DFT results

Compound	Symmetry	System	Method	Result
Sn₂ZnNa₆	C2/m, No. 12	substitutional Sb impurity at the Sn site (Sb(Sn)), with 12.5% antimony	DFT-LDA	density of states within about 0.4 eV of the Fermi level 0.184 states/eV per atom
Sn₂NBr	Pmn2₁, No. 31	-	PBE+D3(BJ)	lattice constant a 3.636 Å; lattice constant b 10.87 Å; lattice constant c 4.644 Å; density 5.992 g/cm³; mean distance to the nearest neighbour 2.386 Å; mean spacing of the layers 10.87 Å
LaH2F	P6/mmm	(11-20) surface, 4.1 Å film	GGA-PBEsol	electron affinity 1.7 eV
Zr3NbC4	R-3m	neutral C interstitial, 32-atom cell	GGA-PBE	density of states within about 0.4 eV of the Fermi level 0.257 states/eV per atom
ordered In₀.₅Ga₀.₅AlO₃	Cm, No. 8	-	GGA-PBEsol	formation energy -2.4 eV/atom
SnGeBi4S8	C2/m	sheet, 2 layers	rVV10	mean distance to the nearest neighbour 2.772 Å; height between the outermost atoms 22.59 Å; mean spacing of the layers 12.58 Å
C15 Fe₂Hf	Fd3̄m, No. 227	-	r²SCAN	density of states within about 0.4 eV of the Fermi level 0.471 states/eV per atom; spin polarisation near the Fermi level -2.36 %; largest spin moment on one atom 2.363 μB
HfSTe	P3m1, No. 156	-	rev-vdW-DF2	volume 26 Å³/atom